Computed values

We ran r2SCAN on an orthorhombic Zr2VAl3(110) slab [Cmcm] and found that its electron work function is 3.91 eV.
When a tetragonal HfZr2P(110) slab [P4_2/n] is calculated with r2SCAN, the electron work function is 3.18 eV.
We ran r2SCAN on a hexagonal Ti4Ag4SiC2(0001) slab [P6_3/mmc] and found that its electron work function is 4.16 eV.
When a trigonal NiCu2Al3(11-20) slab [P-3m1] (non-spin-polarized) is calculated with r2SCAN, the electron work function is 4.71 eV.
When a hexagonal MnGe(20-23) slab [P6_3/mmc] is calculated with r2SCAN, the electron work function is 4.51 eV.
When a trigonal Co3Be2Al(10-12) slab [P-3m1] (non-spin-polarized) is calculated with r2SCAN, the electron work function is 4.86 eV.
We ran r2SCAN on a monoclinic LaNi3Ge3(20-3) slab [C2/m] (non-spin-polarized) and found that its electron work function is 4.04 eV.
We ran r2SCAN on an orthorhombic Sr3Cu2Ge3(041) slab [Cmcm] and found that its electron work function is 2.74 eV.
We ran r2SCAN on the (111) surface of orthorhombic NiGe [Pnma] (no spin) and found that its electron work function is 4.66 eV.
We ran r2SCAN on a monoclinic Pd8AuZn2(112) slab [C2/m] and found that its electron work function is 5.03 eV.
We ran LDA on the (10-2) surface of Mg3Cu2 [C2/m] and found that its electron work function is 3.50 eV.
When a tetragonal Lu5Co4Ge10(100) slab [P4/mbm] (non-spin-polarized) is calculated with r2SCAN, the electron work function is 4.17 eV.